Relaxed structures from a DFT study of these cases:
- an O vacancy with 2 N in place of 2 O beside it near the interface of orthorhombic Hf0.5Zr0.5O2(100) on amorphous SiO2
- an O vacancy near the interface of orthorhombic Hf0.5Zr0.5O2(100) on amorphous SiO2

They can include metastable forms and reference structures, such as a clean host or a free molecule. Learned potentials proposed many of the starting structures, and made any amorphous part.

A periodic cell (Hf25N2O171Si37Zr25, charge -4), relaxed in r2SCAN:
260
Lattice="11.3069 0 0 0.0483 11.343 0 0 0 25.8547" pbc="T T T"
O 11.2 10.271 0.044
O 2.884 5.978 0.135
O 9.704 7.982 0.065
O 6.747 1.004 0.199
O 9.323 1.865 0.222
O 4.941 7.591 0.218
O 0.387 6.807 0.284
O 7.282 8.776 0.267
O 4.855 4.062 0.359
O 2.469 10.908 0.382
Zr 9.133 4.105 0.885
Zr 2.411 1.872 0.98
Hf 1.096 5.015 1.022
Hf 3.578 9.292 1.089
Zr 11.274 8.604 1.224
Zr 4.631 5.767 1.302
Zr 6.864 10.592 1.337
Hf 5.908 2.764 1.382
Hf 10.479 0.662 1.457
Hf 8.211 7.31 1.539
O 8.848 10.816 1.729
O 4.237 1.589 1.775
O 10.979 3.593 1.755
O 6.581 6.144 1.778
O 1.876 8.437 1.852
O 7.676 3.311 2.428
O 2.051 3.421 2.448
O 9.082 5.462 2.437
O 5.242 10.095 2.382
O 0.965 1.111 2.475
O 3.134 5.602 2.635
O 9.917 7.985 2.626
O 4.165 7.903 2.671
O 11.061 10.28 2.687
O 6.469 1.014 2.768
O 5.234 4.077 2.938
O 0.652 6.144 2.911
O 7.444 8.979 2.868
O 2.992 10.725 3.047
O 9.788 1.644 3.126
Zr 4.589 0.507 3.632
Zr 0.243 2.9 3.631
Zr 7.138 5.23 3.616
Zr 2.398 7.349 3.624
Zr 9.279 9.779 3.72
Hf 7.925 1.873 4.035
Hf 3.437 4.109 4.02
Hf 10.17 6.362 4.01
Hf 5.688 8.557 3.977
Hf 1.256 10.924 4.007
O 3.488 2.013 4.45
O 10.322 4.242 4.519
O 5.745 6.531 4.489
O 1.235 8.83 4.49
O 8.104 11.163 4.549
O 5.081 10.352 5.031
O 0.509 1.331 5.061
O 7.293 3.599 5.103
O 2.744 5.852 5.12
O 9.532 8.18 5.101
O 1.676 3.601 5.224
O 6.163 1.334 5.328
O 8.52 5.823 5.3
O 3.923 8.126 5.272
O 10.734 10.433 5.273
O 4.652 4.268 5.728
O 0.161 6.569 5.697
O 6.951 8.822 5.677
O 2.482 11.121 5.732
O 9.16 2.033 5.774
Zr 2.314 1.861 6.296
Zr 9.105 4.095 6.337
Zr 4.575 6.38 6.283
Zr 0.064 8.665 6.278
Zr 6.854 10.932 6.289
Hf 10.373 0.665 6.633
Hf 1.349 5.196 6.645
Hf 8.136 7.458 6.621
Hf 3.652 9.708 6.626
Hf 5.875 2.928 6.665
O 6.432 6.257 7.115
O 1.925 8.577 7.126
O 8.694 10.838 7.144
O 4.14 1.766 7.181
O 10.967 4.003 7.167
O 0.838 1.181 7.656
O 3.129 5.709 7.707
O 9.903 7.993 7.68
O 5.409 10.273 7.668
O 7.632 3.471 7.762
O 11.054 10.261 7.825
O 6.522 1.21 7.945
O 2.018 3.434 7.897
O 8.784 5.739 7.889
O 4.272 8.03 7.897
O 7.507 8.572 8.349
O 9.767 1.762 8.433
O 5.235 4.008 8.417
O 0.745 6.302 8.353
O 3.056 10.851 8.388
Zr 6.945 5.278 8.94
Zr 2.49 7.492 8.916
Zr 9.212 9.791 8.905
Zr 4.758 0.681 8.961
Zr 0.192 2.94 8.953
Hf 10.224 6.483 9.247
Hf 1.21 10.893 9.185
Hf 3.412 4.138 9.331
Hf 5.699 8.746 9.326
Hf 7.934 1.953 9.371
O 5.673 6.65 9.711
O 1.19 8.831 9.654
O 10.267 4.386 9.796
O 8.095 11.254 9.83
O 3.53 2.032 9.981
O 0.591 1.285 10.236
O 2.731 5.896 10.281
O 9.617 8.229 10.289
O 5.147 10.512 10.267
O 10.674 10.492 10.334
O 7.264 3.765 10.427
O 8.41 6.043 10.441
O 1.572 3.629 10.491
O 6.154 1.521 10.613
O 3.903 8.283 10.593
O 7.009 8.955 10.993
O 9.109 2.233 11.131
O 4.629 4.348 11.069
O 11.312 6.556 11.07
O 2.22 10.877 11.11
Zr 2.226 1.666 11.519
Zr 9.036 4.3 11.496
Zr 4.425 6.48 11.497
Zr 0.152 8.805 11.508
Zr 6.793 11 11.656
Hf 10.201 0.497 11.787
Hf 1.2 5.208 11.928
Hf 8.28 7.612 11.895
Hf 5.891 3.087 12.092
O 6.382 6.415 12.187
O 1.871 8.33 12.323
Hf 3.339 9.655 12.372
O 10.801 3.976 12.5
O 8.514 11.207 12.497
O 3.488 0.761 12.936
O 2.974 5.847 12.867
O 8.782 5.848 13.036
O 9.927 8.26 12.95
N 11.125 10.467 12.971
O 6.104 1.287 13.111
N 1.854 3.17 13.093
O 5.282 10.349 13.146
Si 0.208 2.641 13.197
O 7.428 3.84 13.255
O 4.616 7.761 13.261
O 4.506 3.326 13.567
Si 6.114 7.269 13.601
O 7.32 8.296 13.605
Si 4.859 0.475 13.774
O 0.761 5.87 13.832
Si 10.427 9.397 14.046
Si 7.802 5.179 14.153
Si 3.054 3.427 14.273
O 2.767 9.834 14.308
Si 2.251 6.082 14.367
O 11.015 2.527 14.74
O 6.488 6.044 14.657
O 0.313 8.727 14.938
O 2.86 4.798 15.15
O 9.25 9.663 15.168
O 2.518 7.38 15.286
Si 1.897 8.887 15.256
O 4.826 0.681 15.407
O 2.85 2.294 15.455
O 8.678 4.975 15.51
O 0.39 0.235 16.005
Si 11.08 1.719 16.107
Si 4.11 1.834 16.323
O 5.066 3.153 16.538
O 9.505 7.357 16.471
O 9.533 1.525 16.581
Si 9.239 8.957 16.622
Si 9.417 5.766 16.714
O 1.81 9.501 16.799
O 10.822 5.021 17.036
O 0.547 2.628 17.219
Si 0.566 10.46 17.183
O 7.518 3.031 17.323
O 7.8 9.153 17.427
O 10.459 9.663 17.459
Si 6.058 3.549 17.74
Si 8.735 2.126 17.834
O 3.692 1.396 17.851
Si 11.11 3.788 18.06
O 6.123 5.125 18.149
O 8.668 5.544 18.125
O 0.795 0.001 18.529
O 8.124 0.902 18.685
O 9.771 3.062 18.671
Si 7.089 8.893 18.88
O 5.589 2.716 19.049
Si 7.362 5.782 19.001
O 5.473 9.023 19.173
Si 4.264 1.827 19.317
O 0.675 4.303 19.303
O 7.331 7.357 19.282
O 1.285 6.873 19.677
O 7.78 9.929 19.915
Si 8.45 0.027 19.996
Si 0.321 10.935 19.999
O 4.699 0.498 20.107
O 0.608 9.364 20.062
O 10.063 11.172 20.157
O 3.316 2.639 20.374
O 7.486 5.043 20.427
Si 1.157 5.404 20.358
O 3.114 8.668 20.416
Si 1.568 8.202 20.57
Si 4.719 8.757 20.61
O 2.626 5.06 20.903
O 0.965 0.439 21.166
O 5.083 4.359 21.185
O 7.957 0.854 21.266
Si 3.576 3.882 21.427
O 5.248 7.42 21.352
O 0.179 5.509 21.649
Si 4.673 0.141 21.695
Si 6.585 4.594 21.692
O 5.083 9.92 21.682
O 1.064 7.922 22.08
O 7.218 3.226 22.241
O 3.244 0.378 22.334
Si 7.218 1.633 22.442
O 5.713 1.056 22.519
Si 1.685 0.654 22.589
O 6.52 5.736 22.833
Si 0.461 6.602 22.84
Si 5.488 6.992 22.911
O 3.392 3.645 23.016
O 1.405 2.148 23.136
O 4.1 6.633 23.622
O 10.418 6.787 23.687
O 1.232 10.924 23.693
O 8.048 1.355 23.791
O 1.652 6.182 23.814
O 6.19 8.185 23.757
Si 2.514 2.853 24.156
Si 2.845 6.928 24.663
O 3.302 1.708 24.944
O 2.696 8.463 25.109
Si 7.902 1.855 25.311
Si 10.194 6.467 25.299
Si 5.903 8.621 25.285
Si 1.157 11.092 25.296
O 1.887 3.596 25.489
O 10.719 4.827 25.53
O 7.402 3.361 25.626
O 5.225 10.05 25.63
O 0.619 1.229 25.781
O 8.642 5.903 25.763

A periodic cell (Hf25N2O171Si37Zr25, charge -3, net moment 1 μB), relaxed in r2SCAN:
260
Lattice="11.3069 0 0 0.0483 11.343 0 0 0 25.8547" pbc="T T T"
O 9.696 7.979 0.05
O 2.884 5.984 0.142
O 11.201 10.252 0.053
O 6.747 1.017 0.188
O 9.32 1.866 0.247
O 4.945 7.612 0.223
O 7.28 8.803 0.249
O 0.374 6.799 0.294
O 4.87 4.086 0.364
O 2.464 10.91 0.381
Zr 9.124 4.115 0.919
Zr 2.41 1.859 0.976
Hf 1.099 4.997 0.991
Hf 3.57 9.291 1.075
Zr 11.278 8.596 1.235
Zr 4.637 5.789 1.305
Zr 6.852 10.625 1.329
Hf 5.91 2.771 1.371
Hf 10.469 0.637 1.46
Hf 8.214 7.347 1.469
O 8.828 10.782 1.74
O 4.24 1.6 1.774
O 10.952 3.637 1.785
O 6.593 6.167 1.79
O 1.872 8.443 1.86
O 7.681 3.319 2.425
O 2.039 3.424 2.436
O 5.258 10.105 2.396
O 0.95 1.106 2.474
O 9.017 5.529 2.486
O 3.153 5.607 2.646
O 9.887 7.956 2.611
O 4.163 7.92 2.665
O 11.046 10.258 2.697
O 6.472 1.024 2.756
O 5.249 4.078 2.946
O 0.669 6.15 2.916
O 7.44 8.861 2.888
O 2.995 10.738 3.049
O 9.785 1.639 3.117
Zr 4.589 0.528 3.636
Zr 0.253 2.886 3.633
Zr 7.104 5.193 3.627
Zr 2.418 7.358 3.637
Zr 9.269 9.751 3.74
Hf 7.932 1.863 4.037
Hf 3.434 4.113 4.026
Hf 10.261 6.337 4.03
Hf 5.651 8.609 3.984
Hf 1.253 10.916 4.011
O 3.486 2.02 4.449
O 10.331 4.255 4.509
O 5.78 6.569 4.476
O 1.231 8.822 4.489
O 8.088 11.149 4.528
O 5.067 10.368 5.04
O 0.506 1.325 5.058
O 7.298 3.6 5.09
O 2.75 5.853 5.125
O 9.553 8.146 5.083
O 1.676 3.6 5.218
O 6.169 1.337 5.321
O 8.511 5.849 5.256
O 3.924 8.13 5.268
O 10.722 10.425 5.275
O 4.67 4.283 5.712
O 0.181 6.558 5.703
O 6.965 8.837 5.663
O 2.47 11.117 5.732
O 9.162 2.039 5.764
Zr 2.31 1.855 6.306
Zr 9.1 4.112 6.332
Zr 4.581 6.387 6.291
Zr 0.068 8.671 6.297
Zr 6.853 10.938 6.302
Hf 10.37 0.669 6.641
Hf 8.133 7.461 6.622
Hf 3.647 9.718 6.644
Hf 5.873 2.926 6.673
Hf 1.365 5.182 6.666
O 6.436 6.257 7.104
O 1.928 8.577 7.124
O 8.694 10.841 7.136
O 4.14 1.766 7.173
O 10.963 4 7.157
O 0.839 1.18 7.655
O 7.636 3.471 7.747
O 3.144 5.706 7.707
O 9.904 7.992 7.669
O 5.412 10.273 7.67
O 11.053 10.262 7.824
O 6.521 1.213 7.94
O 2.017 3.434 7.893
O 8.788 5.738 7.869
O 4.277 8.027 7.885
O 0.751 6.298 8.349
O 7.508 8.571 8.337
O 9.766 1.756 8.427
O 5.237 4.002 8.41
O 3.056 10.853 8.384
Zr 6.949 5.274 8.944
Zr 2.498 7.491 8.926
Zr 9.21 9.791 8.912
Zr 4.762 0.682 8.974
Zr 0.189 2.938 8.96
Hf 10.228 6.478 9.248
Hf 1.211 10.892 9.195
Hf 3.417 4.13 9.344
Hf 5.702 8.743 9.33
Hf 7.937 1.95 9.375
O 1.189 8.828 9.647
O 5.676 6.644 9.699
O 10.263 4.383 9.786
O 8.09 11.251 9.819
O 3.529 2.029 9.979
O 0.589 1.284 10.235
O 2.731 5.892 10.279
O 9.619 8.226 10.279
O 5.145 10.511 10.267
O 10.673 10.491 10.333
O 7.266 3.762 10.418
O 8.412 6.04 10.431
O 1.573 3.627 10.488
O 6.155 1.518 10.611
O 3.904 8.276 10.575
O 7.014 8.953 10.979
O 9.112 2.23 11.126
O 4.632 4.346 11.064
O 11.311 6.549 11.064
O 2.218 10.873 11.109
Zr 2.224 1.662 11.528
Zr 9.035 4.297 11.499
Zr 4.423 6.479 11.497
Zr 0.155 8.801 11.511
Zr 6.792 10.996 11.662
Hf 10.21 0.494 11.793
Hf 1.202 5.206 11.935
Hf 8.282 7.609 11.894
Hf 5.891 3.083 12.101
O 6.38 6.42 12.178
O 1.877 8.321 12.31
Hf 3.339 9.654 12.386
O 10.802 3.973 12.494
O 8.516 11.206 12.487
O 3.488 0.752 12.936
O 2.981 5.844 12.868
O 9.928 8.257 12.944
O 8.78 5.847 13.029
N 11.127 10.459 12.97
O 6.104 1.283 13.11
N 1.856 3.171 13.094
O 5.285 10.347 13.148
Si 0.212 2.641 13.199
O 7.428 3.843 13.249
O 4.616 7.77 13.248
O 4.505 3.321 13.563
Si 6.113 7.275 13.594
O 7.319 8.303 13.59
Si 4.859 0.472 13.78
O 0.767 5.868 13.83
Si 10.427 9.389 14.049
Si 7.801 5.182 14.154
Si 3.055 3.423 14.278
O 2.76 9.83 14.307
Si 2.256 6.08 14.37
O 6.486 6.05 14.647
O 11.01 2.52 14.735
O 0.314 8.713 14.932
O 2.864 4.795 15.151
O 9.249 9.658 15.164
O 2.525 7.379 15.285
Si 1.895 8.881 15.262
O 4.825 0.677 15.41
O 2.852 2.288 15.454
O 8.674 4.977 15.508
O 0.387 0.233 16.003
Si 11.076 1.717 16.107
Si 4.109 1.829 16.329
O 5.066 3.147 16.54
O 9.501 7.356 16.466
O 9.53 1.529 16.578
Si 9.235 8.956 16.623
Si 9.414 5.767 16.715
O 1.805 9.498 16.799
O 10.82 5.02 17.032
O 0.548 2.628 17.213
Si 0.561 10.46 17.183
O 7.516 3.031 17.33
O 7.797 9.153 17.426
O 10.455 9.662 17.457
Si 6.055 3.547 17.744
Si 8.736 2.127 17.835
O 3.689 1.391 17.856
Si 11.111 3.788 18.056
O 8.664 5.546 18.125
O 6.118 5.124 18.151
O 0.841 11.341 18.53
O 8.131 0.899 18.685
O 9.775 3.063 18.671
Si 7.091 8.895 18.882
Si 7.357 5.783 19.001
O 5.583 2.715 19.054
O 5.475 9.036 19.177
Si 4.26 1.825 19.322
O 0.683 4.304 19.296
O 7.322 7.358 19.284
O 1.291 6.875 19.676
O 7.792 9.926 19.916
Si 8.454 0.028 19.998
Si 0.321 10.931 19.999
O 4.692 0.5 20.121
O 0.592 9.357 20.065
O 10.069 11.187 20.176
Si 1.162 5.404 20.35
O 3.31 2.638 20.379
O 7.483 5.045 20.428
O 3.109 8.688 20.416
Si 1.569 8.206 20.566
Si 4.715 8.769 20.608
O 2.628 5.064 20.907
O 0.99 0.424 21.16
O 5.083 4.354 21.198
O 7.952 0.859 21.264
O 5.232 7.424 21.35
Si 3.574 3.882 21.426
O 0.184 5.506 21.645
Si 4.679 0.144 21.706
Si 6.587 4.598 21.695
O 5.086 9.921 21.691
O 1.076 7.918 22.083
O 7.223 3.235 22.256
O 3.255 0.378 22.366
Si 7.223 1.64 22.441
O 5.72 1.06 22.532
Si 1.691 0.64 22.588
O 6.518 5.746 22.834
Si 0.464 6.599 22.83
Si 5.482 6.997 22.903
O 3.381 3.647 23.019
O 1.401 2.131 23.146
O 4.099 6.64 23.631
O 10.419 6.779 23.683
O 1.227 10.913 23.695
O 8.062 1.364 23.791
O 1.642 6.182 23.829
O 6.18 8.196 23.752
Si 2.509 2.847 24.148
Si 2.841 6.927 24.661
O 3.304 1.716 24.957
O 2.691 8.462 25.123
Si 7.915 1.866 25.306
Si 10.197 6.456 25.287
Si 5.894 8.642 25.272
Si 1.148 11.085 25.292
O 1.874 3.589 25.486
O 10.707 4.816 25.528
O 7.419 3.372 25.633
O 5.22 10.069 25.635
O 0.604 1.218 25.788
O 8.64 5.9 25.773

A periodic cell (Hf25N2O171Si37Zr25, charge -2), relaxed in r2SCAN:
260
Lattice="11.3069 0 0 0.0483 11.343 0 0 0 25.8547" pbc="T T T"
O 9.693 8 0.004
O 11.194 10.274 0.035
O 6.733 1.073 0.153
O 2.88 6.011 0.174
O 4.947 7.654 0.237
O 7.268 8.852 0.243
O 9.312 1.891 0.277
O 0.354 6.795 0.309
O 4.883 4.134 0.392
O 2.453 10.93 0.38
Zr 2.418 1.862 0.967
Zr 9.111 4.139 0.961
Hf 1.096 4.989 0.97
Hf 3.563 9.318 1.09
Zr 11.3 8.616 1.205
Zr 4.65 5.844 1.32
Zr 6.841 10.705 1.288
Hf 5.911 2.795 1.365
Hf 8.233 7.415 1.406
Hf 10.468 0.628 1.452
O 8.805 10.757 1.729
O 4.252 1.612 1.768
O 10.916 3.695 1.825
O 6.605 6.208 1.848
O 1.869 8.452 1.874
O 7.691 3.337 2.428
O 2.027 3.437 2.423
O 5.318 10.102 2.407
O 0.945 1.111 2.468
O 8.902 5.63 2.577
O 9.912 7.947 2.565
O 6.482 1.044 2.732
O 3.201 5.607 2.676
O 4.163 7.936 2.669
O 11.043 10.255 2.685
O 0.697 6.14 2.925
O 7.483 8.7 2.95
O 5.287 4.06 2.986
O 3.014 10.735 3.024
O 9.787 1.634 3.108
Zr 4.604 0.533 3.639
Zr 0.262 2.879 3.639
Zr 7.068 5.144 3.67
Zr 2.431 7.356 3.651
Zr 9.279 9.72 3.746
Hf 7.947 1.837 4.036
Hf 3.431 4.107 4.042
Hf 10.31 6.324 4.035
Hf 5.659 8.615 3.986
Hf 1.263 10.907 4.004
O 3.488 2.014 4.44
O 10.324 4.26 4.504
O 5.822 6.553 4.454
O 1.242 8.818 4.49
O 8.078 11.121 4.5
O 5.062 10.365 5.038
O 0.507 1.314 5.051
O 7.293 3.586 5.062
O 2.753 5.847 5.138
O 9.574 8.121 5.066
O 1.676 3.591 5.213
O 8.476 5.857 5.219
O 6.175 1.326 5.31
O 3.951 8.108 5.269
O 10.723 10.414 5.264
O 4.682 4.28 5.707
O 0.187 6.545 5.713
O 6.965 8.832 5.668
O 2.473 11.106 5.718
O 9.16 2.033 5.756
Zr 2.307 1.841 6.312
Zr 9.103 4.116 6.332
Zr 4.576 6.38 6.321
Zr 0.075 8.669 6.308
Zr 6.852 10.927 6.309
Hf 10.369 0.66 6.645
Hf 8.132 7.457 6.629
Hf 3.648 9.709 6.649
Hf 5.863 2.907 6.685
Hf 1.369 5.17 6.684
O 10.957 3.987 7.147
O 6.437 6.251 7.096
O 1.935 8.563 7.118
O 8.696 10.829 7.123
O 4.139 1.754 7.167
O 0.84 1.17 7.651
O 7.635 3.462 7.726
O 3.152 5.694 7.713
O 9.908 7.984 7.662
O 5.414 10.261 7.669
O 11.056 10.255 7.819
O 6.518 1.203 7.935
O 2.014 3.425 7.89
O 8.792 5.728 7.851
O 4.279 8.014 7.88
O 7.51 8.557 8.332
O 9.765 1.743 8.418
O 5.236 3.986 8.405
O 0.755 6.284 8.35
O 3.056 10.841 8.375
Zr 6.952 5.26 8.947
Zr 2.501 7.483 8.94
Zr 9.211 9.781 8.917
Zr 4.764 0.669 8.985
Zr 0.188 2.926 8.967
Hf 1.213 10.882 9.203
Hf 10.231 6.466 9.253
Hf 5.706 8.729 9.336
Hf 7.939 1.935 9.379
Hf 3.417 4.112 9.359
O 1.186 8.818 9.64
O 5.679 6.627 9.69
O 10.261 4.371 9.778
O 8.085 11.238 9.808
O 3.525 2.015 9.976
O 0.586 1.276 10.234
O 2.73 5.879 10.28
O 9.621 8.215 10.274
O 5.142 10.497 10.267
O 10.673 10.482 10.331
O 7.269 3.749 10.408
O 8.413 6.028 10.422
O 1.575 3.615 10.487
O 6.155 1.505 10.608
O 3.906 8.259 10.561
O 7.017 8.943 10.971
O 9.114 2.217 11.118
O 4.635 4.333 11.061
O 11.308 6.534 11.061
O 2.217 10.862 11.107
Zr 2.223 1.651 11.537
Zr 9.034 4.286 11.501
Zr 4.42 6.466 11.5
Zr 0.157 8.79 11.516
Zr 6.79 10.983 11.667
Hf 10.217 0.482 11.799
Hf 1.201 5.196 11.943
Hf 8.285 7.599 11.895
Hf 5.891 3.072 12.112
O 6.378 6.416 12.171
O 1.883 8.305 12.297
Hf 3.34 9.644 12.397
O 10.801 3.959 12.49
O 8.518 11.194 12.477
O 3.492 0.741 12.934
O 2.986 5.831 12.871
O 9.929 8.248 12.942
O 8.778 5.838 13.023
N 11.13 10.444 12.969
O 6.108 1.272 13.11
N 1.857 3.162 13.096
O 5.287 10.339 13.15
Si 0.213 2.63 13.204
O 7.431 3.837 13.245
O 4.615 7.769 13.238
O 4.503 3.311 13.56
Si 6.112 7.271 13.589
O 7.319 8.299 13.581
Si 4.863 0.464 13.786
O 0.771 5.858 13.83
Si 10.428 9.377 14.054
Si 7.802 5.177 14.156
Si 3.055 3.41 14.285
O 2.756 9.819 14.304
Si 2.26 6.068 14.375
O 6.483 6.045 14.639
O 11.002 2.504 14.732
O 0.318 8.695 14.925
O 2.865 4.783 15.154
O 9.253 9.654 15.166
O 2.533 7.369 15.282
Si 1.895 8.868 15.264
O 4.832 0.674 15.412
O 2.855 2.273 15.455
O 8.674 4.979 15.507
O 0.385 0.224 16.006
Si 11.067 1.705 16.111
Si 4.115 1.826 16.335
O 5.06 3.153 16.536
O 9.496 7.357 16.462
O 9.521 1.515 16.579
Si 9.234 8.956 16.629
Si 9.413 5.769 16.719
O 1.808 9.485 16.796
O 10.817 5.018 17.029
O 0.539 2.622 17.211
Si 0.568 10.45 17.185
O 7.512 3.044 17.307
O 7.798 9.16 17.433
O 10.461 9.655 17.459
Si 6.055 3.564 17.733
Si 8.72 2.131 17.825
O 3.705 1.386 17.862
Si 11.102 3.783 18.052
O 6.121 5.14 18.143
O 8.665 5.555 18.131
O 0.868 11.318 18.533
O 8.093 0.917 18.68
O 9.761 3.063 18.662
Si 7.087 8.907 18.889
O 5.588 2.741 19.049
Si 7.356 5.796 19.002
O 5.47 9.048 19.183
Si 4.276 1.838 19.323
O 0.671 4.297 19.296
O 7.317 7.37 19.291
O 1.252 6.88 19.675
O 7.785 9.943 19.922
Si 8.445 0.047 19.986
Si 0.314 10.937 19.996
O 4.732 0.528 20.135
O 0.559 9.361 20.109
O 10.064 11.221 20.133
Si 1.149 5.403 20.342
O 3.314 2.648 20.373
O 7.478 5.06 20.432
O 3.09 8.685 20.392
Si 1.551 8.205 20.566
Si 4.694 8.776 20.602
O 2.623 5.079 20.891
O 0.977 0.44 21.156
O 5.074 4.382 21.193
O 7.966 0.877 21.265
Si 3.569 3.897 21.411
O 5.207 7.435 21.356
Si 4.686 0.156 21.714
Si 6.577 4.616 21.693
O 0.19 5.488 21.655
O 5.043 9.924 21.698
O 1.097 7.899 22.094
O 7.194 3.246 22.26
O 3.259 0.431 22.357
Si 7.23 1.651 22.438
Si 1.689 0.661 22.573
O 5.744 1.032 22.566
O 6.504 5.762 22.841
Si 0.471 6.585 22.83
Si 5.468 7.013 22.905
O 3.373 3.664 23.009
O 1.389 2.144 23.151
O 4.092 6.665 23.657
O 10.417 6.761 23.678
O 1.238 10.929 23.685
O 8.095 1.407 23.786
O 6.169 8.216 23.755
O 1.631 6.181 23.863
Si 2.507 2.861 24.134
Si 2.83 6.942 24.678
O 3.306 1.739 24.957
O 2.668 8.476 25.153
Si 7.931 1.913 25.291
Si 10.201 6.455 25.277
Si 5.878 8.683 25.263
Si 1.145 11.109 25.277
O 1.873 3.602 25.481
O 10.691 4.81 25.53
O 7.441 3.418 25.637
O 5.205 10.11 25.634
O 0.595 1.236 25.788
O 8.646 5.913 25.811
